Computed values

According to hybrid DFT (HSE06), InGaAlBP4 (space group I-4) (remark: doubtful: it includes the strain energy of another functional's geometry) has a mixing energy relative to Ga2AlBP4 and In2AlBP4 in the I-42m structure of 5.454 meV/atom.